Simulation summary

K4ThO4 (space group C2/m)
functional: r²SCAN
formation energy: -2.24 eV atom⁻¹

TiNi3SiGe (space group P-6m2)
functional: optB88-vdW
density of states within about 0.2 eV of the Fermi energy: 0.707 states/eV per atom

Zn3HgSSe3 (space group Pm)
functional: r²SCAN
CBM effective mass: 0.11 m₀

UFe2P2 (space group P4/nmm)
functional: r²SCAN
remark: doubtful: the cell isn't fully relaxed
density of states within about 0.2 eV of the Fermi energy: 1.253 states/eV per atom
spin polarization ratio near the Fermi energy: 35.74 %
maximum atom-resolved spin moment: 1.970 Bohr magnetons

BaPbBi2 (space group Cmcm)
functional: PET-MAD-S 1.6 (machine-learned potential)
remark: without LO-TO splitting
highest-frequency Γ mode without LO–TO splitting: 95 1/cm

In2S2Se (space group R-3m)
functional: PET-MAD-S 1.6+D3(BJ) (machine-learned potential)
lowest zone-center optical phonon frequency (negative if imaginary): -51.14 1/cm

Fe3AlB4 (space group Pmmm)
functional: PET-OMat-S (machine-learned potential)
lowest zone-center optical phonon frequency (negative if imaginary): 138.5 1/cm

Fe2CoMn3 (space group P2/m), biaxial ε_∥ = -1.5%, (010) plane
functional: vdW-DF2
magnetization M: 0.00 μB/atom